compound & symmetry & system & method & remark & A$_{iso}$(⁶⁹Ga) [MHz] & anisotropic part (A∥ − a$_{iso}$)/2 of the ⁶⁹Ga hyperfine interaction [MHz] \\
\hline
wurtzite GaN & P63mc & Cd on Ga's site next to S on N's site, charge +1, spin 1/2, about C1 symmetry, nucleus: Ga with 4 N at 1.92 to 1.96 Å, 5.21 Å from the atom with the most spin & r2SCAN on HSE06 geometries & the isotropic part lacks core polarization; in a test radical the isotropic part was over 25% off the all-electron value & -33.8 & 2.70 \\